According to PBEsol on HSE06 geometries, the Al-Ta pair (Al_Hf–Ta_Hf) in baddeleyite-type HfO2 (charge +1, spin 1/2, about C1 symmetry, nucleus: Hf with 7 O at 2.03 to 2.31 Å, 2.31 Å from the atom with the most spin) (remark: a lower, rearranged state exists; the isotropic part lacks core polarization) has an isotropic component of the ¹⁷⁷Hf hyperfine tensor of -11.7 MHz and a ¹⁷⁷Hf anisotropic hyperfine parameter b (A∥ = a + 2b) of -0.51 MHz.
At the PBEsol on HSE06 geometries level, the Ga-vacancy pair (Ga_Hf–V_O) in ordered Hf0.5Zr0.5O2 in Pc, #7 (polar orthorhombic phase, Hf and Zr in alternate (001) planes, charge -2, spin 1/2, on the O site with 2 Hf and 1 Zr at a mean 2.11 Å, about C1 symmetry, nucleus: Hf with 6 O at 2.03 to 2.33 Å, 3.3 Å from the atom with the most spin) (remark: hardly checked against measurements for such a metal; the isotropic part lacks core polarization) shows an isotropic component of the ¹⁷⁷Hf hyperfine tensor of 8.27 MHz and a ¹⁷⁷Hf anisotropic hyperfine parameter b (A∥ = a + 2b) of 3.29 MHz.
At the PBEsol on HSE06 geometries level, the La-vacancy pair (La_Hf–V_O) in hafnon (HfSiO4) (charge -2, spin 1/2, about Cs symmetry, nucleus: Hf with 7 O at 2.10 to 2.28 Å, with the most spin) (remark: hardly checked against measurements for such a metal; the orbital term is left out, and may be large; the isotropic part lacks core polarization) shows an isotropic component of the ¹⁷⁷Hf hyperfine tensor of 154 MHz and a ¹⁷⁷Hf anisotropic hyperfine parameter b (A∥ = a + 2b) of 13.8 MHz.
According to PBEsol on HSE06 geometries, the Hf-O pair (Hf_Y–O_i) in cubic Y2O3 (charge 0, spin 1/2, on the Y site with 6 O at a mean 2.28 Å, about C1 symmetry, nucleus: Hf with 7 O at 2.11 to 2.23 Å, part of the defect, 2.11 Å from the atom with the most spin) (remark: this charge is never the stable one; the isotropic part lacks core polarization) has an isotropic component of the ¹⁷⁷Hf hyperfine tensor of -20.2 MHz and a ¹⁷⁷Hf anisotropic hyperfine parameter b (A∥ = a + 2b) of -0.74 MHz.
According to hybrid DFT (HSE06), Hf on Al's site next to interstitial H in θ-Al2O3 in C2/m (charge -1, spin 1/2, on the Al site with 6 O at a mean 1.93 Å, about Cs symmetry, nucleus: Hf with 1 H at 1.96 Å and 6 O at 2.03 to 2.30 Å, part of the defect and with the most spin) (remark: hardly checked against measurements for such a metal; the orbital term is left out, and may be large; the isotropic part lacks core polarization) has an isotropic component of the ¹⁷⁷Hf hyperfine tensor of 94.1 MHz and a ¹⁷⁷Hf anisotropic hyperfine parameter b (A∥ = a + 2b) of -12.5 MHz.